rev-vdW-DF2//r2SCAN+rVV10 gives the reaction O-Ti(NEtMe)3* + H2O → O-Ti(NEtMe)2(OH)* + HNEtMe (co-reactant's ligand exchange; following O-H* + Ti(NEtMe)4 → O-Ti(NEtMe)3* + HNEtMe; the grafted Ti is bonded to one O of the surface) on OH-terminated anatase TiO$_2$(001) with 4.7 terminal OH groups per nm² (1.28 nm² surface cell) (remark: r2SCAN+rVV10 missed its lab check on barriers; a barrierless path may exist; a higher saddle may lie on the way; the saddle covers only a later part of the step; the saddle covers only part of the step; the starting surface has a lower form) a reverse barrier from an intermediate of 0.14 eV.
PBEsol on HSE06 geometries gives a copper substitutional on hafnium (CuHf) in HfO$_4$Si [I4$_1$/amd, #141] (charge -2, spin 1/2, about C2v symmetry, nucleus: Si with 4 O at 1.62 to 1.64 Å, 3.51 Å from the atom with the most spin, mean of 2 alike) (remark: the isotropic part lacks core polarization) a Fermi-contact hyperfine coupling a for silicon-29 of -10.9 MHz and a ²⁹Si anisotropic hyperfine parameter b (with A∥ = a + 2b) of -1.55 MHz.